First-principles data

compound; space group; system; theory; result
HfW2N; P4/nmm; -; r2SCAN; D(E) averaged from about 0.2 eV below to about 0.2 eV above E_F 0.440 states/eV per atom
ZnSiAs2; R3m; +2% biaxial (11-20) strain at constant perpendicular cell length; PET-MAD-S 1.6 (machine-learned potential); lowest optical phonon frequency at Γ (imaginary shown as negative) 67.23 1/cm